DFT results

PET-OMat-S (machine-learned potential) gives ordered In0.2Al0.8P in R3m, rhombohedral a min. optical phonon freq. at Γ (imag. as negative) of 52.53 cm-1. r²SCAN predicts that PbZnAg2S2Te2 in Fmm2, orthorhombic has a min. optical phonon freq. at Γ (imag. as negative) of 33.52 cm-1. r²SCAN predicts that InKS in P21/m, monoclinic has a min. optical phonon freq. at Γ (imag. as negative) of 51.72 cm-1, a relative permittivity ε_r (electronic contribution, averaged over directions) of 5.939 and a n_avg (long-wavelength limit, mean over directions) of 2.437. GGA-PBEsol gives Zn3HfTi2 in P4/mmm, tetragonal a min. optical phonon freq. at Γ (imag. as negative) of 100.1 cm-1. SevenNet-l3i5 (machine-learned potential) predicts that SnTiZr2 in P4/mmm, tetragonal has a min. optical phonon freq. at Γ (imag. as negative) of 111.4 cm-1. HSE predicts that GaB3N4 in Pm, monoclinic has a min. optical phonon freq. at Γ (imag. as negative) of 207.4 cm-1. LDA gives Cd2STe in Pmn21 (at 1.5 GPa) a min. optical phonon freq. at Γ (imag. as negative) of 28.07 cm-1. r2SCAN+rVV10 gives Sn3ZnO4 in Pmm2, orthorhombic a min. optical phonon freq. at Γ (imag. as negative) of 71.82 cm-1. GGA-PBEsol gives Al8NiNb2 in P4/mmm, tetragonal a min. optical phonon freq. at Γ (imag. as negative) of 119.4 cm-1, a ρ_ab (phonon-limited, 300 K) of 38.82 micro-ohm cm, a c-axis resistivity due to electron-phonon scattering at 300 K of 53.17 micro-ohm cm, a total EPC strength λ of 0.744 and an electronic mean free path at T = 300 K of 3.505 nm. GGA-PBEsol predicts that AlZn2 in I4/mmm, tetragonal has a min. optical phonon freq. at Γ (imag. as negative) of 111.2 cm-1. HSE gives Ag2GeMoN4 in I-4, tetragonal (lattice parameters set to Na2GeMoN4 values) a min. optical phonon freq. at Γ (imag. as negative) of 53.19 cm-1. SevenNet-0+D3(BJ) (machine-learned potential) predicts that KAuO2 in C2/m has a min. optical phonon freq. at Γ (imag. as negative) of 85.62 cm-1. GGA-PBEsol predicts that ordered In0.875Al0.125Sb in F-43m, cubic has a min. optical phonon freq. at Γ (imag. as negative) of 31.16 cm-1, a mean phonon thermal conductivity κ_ph at a temperature of 300 K of 9.096 W/(m K) and an orientation-averaged phonon thermal conductivity at 300 K for isotopically pure material of 9.137 W/(m K). r²SCAN gives hexacelsian (barium aluminosilicate) in P-3, trigonal a min. optical phonon freq. at Γ (imag. as negative) of 85.58 cm-1. MACE-MPA-0 (machine-learned potential) predicts that AlGa2LuO6 in R-3, rhombohedral has a min. optical phonon freq. at Γ (imag. as negative) of 92.43 cm-1. GGA-PBEsol predicts that Sn2Rh3Ca in P6mm, hexagonal has a min. optical phonon freq. at Γ (imag. as negative) of 66.62 cm-1. SevenNet-0 (machine-learned potential) predicts that CsScS2O8 in P-3m1 has a min. optical phonon freq. at Γ (imag. as negative) of -54.75 cm-1. PET-OMAD-S (machine-learned potential) gives CuAu-type IrNb (ε_biax = +0.8% in the (110) plane) a min. optical phonon freq. at Γ (imag. as negative) of 145.2 cm-1. GGA-PBEsol gives Hf3BN2 in Immm, orthorhombic (ε_biax = -0.75% in the (001) plane) a min. optical phonon freq. at Γ (imag. as negative) of 129.0 cm-1. SevenNet-0 (machine-learned potential) gives Ga2InB2As5 in R3m, rhombohedral (under 1.5 GPa) a min. optical phonon freq. at Γ (imag. as negative) of 28.32 cm-1. r²SCAN gives Tl3H2F in Immm, orthorhombic (under 1.5 GPa) (remark: doubtful: this method may have relaxed the cell to another structure than the given one) a min. optical phonon freq. at Γ (imag. as negative) of -995.8 cm-1. SevenNet-0+D3(BJ) (machine-learned potential) gives MgAl2GeO6 in R3 a min. optical phonon freq. at Γ (imag. as negative) of 233.5 cm-1. GGA-PBEsol predicts that HfZnF6 in R-3, rhombohedral (remark: doubtful: two programs disagree under PBEsol) has a min. optical phonon freq. at Γ (imag. as negative) of 27.35 cm-1. GGA-PBEsol predicts that ZnCd2SeTe2 in P3m1, trigonal has a min. optical phonon freq. at Γ (imag. as negative) of 26.64 cm-1, a mean phonon thermal conductivity κ_ph at a temperature of 300 K of 4.604 W/(m K), a κ_L perpendicular to c at 300 K of 4.723 W/(m K) and an orientation-averaged phonon thermal conductivity at 300 K for isotopically pure material of 4.671 W/(m K).